Computed values

r2SCAN predicts that an In atom (bonded to 4 O and 1 H; to 6 O without the defect; 2.03 Å from the defect) at an O vacancy holding one H (charge -1; as H on metal; the missing O was bonded to 2 In and 1 Zn; nearest metals Zn at 1.4 Å, Ga at 1.5 Å, In at 2.4 Å, Zn at 2.9 Å and Zn at 3.5 Å) in InGaZnO4 quenched into the amorphous state at 3 K ps⁻¹ (remark: not checked against measurements; a learned potential made the glass; metals trap two of the electrons, and in HSE06 such forms are almost never as stable as charge +1; without the cell's charged background, about 0.2 eV higher per unit of positive charge; with the core hole its sign may differ) has an In 1s binding energy shift in the initial-state approximation, relative to the In mean in the pristine film of 0.28 eV and a ΔEB(In 1s, initial state) with respect to the same site in the defect-free cell of 0.47 eV.